Calculated properties

Formula	Space group	Theory	Electron band mass [m0]
tetragonal BaAgTeCl	#129	r2SCAN+rVV10	0.35
orthorhombic CsNa2Bi	#59	r2SCAN+rVV10	0.11